Calculated properties

r2SCAN gives TiTa6C3S6 (#12) a density of states at the Fermi level of 0.32 per eV per atom.
r2SCAN predicts that Sc2HfTiAs4 (P2/m) has a density of states at the Fermi level of 0.35 per eV per atom.
r2SCAN predicts that ZrTiNi (Pnma) has a density of states at the Fermi level of 0.82 per eV per atom.
r2SCAN gives La3Mg (#12) a density of states at the Fermi level of 0.99 per eV per atom.
r2SCAN predicts that La7Ir3 (#186) has a density of states at the Fermi level of 1.05 per eV per atom.
r2SCAN predicts that Mg2Ni3Sn2 (#160) has a density of states at the Fermi level of 0.49 per eV per atom.
r2SCAN predicts that Sr4Zn6F19 (#197) has a density of states at the Fermi level of 0.070 per eV per atom.
r2SCAN predicts that Sc4CoPdCu2 (#166) has a density of states at the Fermi level of 0.63 per eV per atom.
r2SCAN+rVV10 gives TaV3Se8 (#166) a density of states at the Fermi level of 0.37 per eV per atom.
r2SCAN gives SrAg5Ga7 (#44) a density of states at the Fermi level of 0.27 per eV per atom.
r2SCAN predicts that CaAu7Zn5 (#44) has a density of states at the Fermi level of 0.29 per eV per atom.
r2SCAN gives CoPdSb (#129) a density of states at the Fermi level of 0.23 per eV per atom.